formula & space group & functional & perceptual lightness L* & redness (a*) & colour coordinate b* & chroma in the CIE L*a*b* colour space \\
\hline
hexagonal Zn4IrMg & P6/mmm & r2SCAN & 81 & 4 & 7 & 8 \\
PdPtGa4 & P4/mmm & r2SCAN & 86 & 2 & 26 & 26 \\